Calculated properties

Crystal	Symmetry	Case	Functional	Remark	TS energy for N2 bond scission calculated with the r2SCAN meta-GGA [eV]
Al5Cu5Y2(001) surface	Pmmm	-	DFT-r2SCAN	on the YAl side of (001), nearest to Al, at a higher saddle than the lowest, with the bond at 1.84 Å	0.336
Ti2GaGe3	Amm2	(001) surface	DFT-r2SCAN	on the first side of (001), next to Ge and Ti, at a higher saddle than the lowest, with the bond at 1.75 Å	1.370
IrBaSi(110) surface	P213	-	DFT-r2SCAN	on (110), next to Ba, Ir and Si, at a higher saddle than the lowest, with the bond at 1.54 Å	1.374
eta2-AlCu(010) surface	-	-	DFT-r2SCAN	on (010), nearest to Al, at a higher saddle than the lowest, with the bond at 1.17 Å	1.061
Cu4Al3	Pm	(010) surface	DFT-r2SCAN	on the CuAl side of (010), next to Al, at a higher saddle than the lowest, with the bond at 1.23 Å	0.629